crystal, system, theory, result
O at the transition state for diffusion into the ferromagnetic Ni(111) surface, "the most weakly bound atom of an adsorbed layer of 4.2 O atoms/nm² (2 per cell), with the others left on the surface, between its most stable site up to 2.15 Å deep and that 2.15 to 4.3 Å deep", rev-vdW-DF2, z(O) − z(top atoms of clean surface) -1.77 Å; nearest O–Ni separation 1.72 Å; distance between O and its nearest O neighbour in the adsorbed layer 3.00 Å; q_Bader(O) -0.89 e; change in the slab's total magnetization -1.1 Bohr magnetons
O absorbed interstitially just under the Si-terminated Mo3Si(110) surface, "the most weakly bound atom of an adsorbed layer of 10.3 O atoms/nm² (7 per cell), with the others left on the surface, most stable site 2.15 to 4.3 Å deep", rev-vdW-DF2, z(O) − z(top atoms of clean surface) -3.37 Å; nearest O–Si separation 1.71 Å; nearest O–Mo separation 2.05 Å; distance between O and its nearest O neighbour in the adsorbed layer 4.21 Å; q_Bader(O) -1.43 e